First-principles data

Within HSE, Sn_In-F complex near the a-HfO2/a-In2O3 interface (6.6 Å into the amorphous In2O3 from interface 1) (remark: one site in one model; the glass itself may hold the carrier; the passivant doesn't stay bonded at the defect; includes a wider rearrangement of the stack; involves a charge at which the stack's own anions bond to each other; this method missed its lab check) is found to have a +2/0 CTL referenced to the VBM of amorphous In2O3 of 1.77 eV.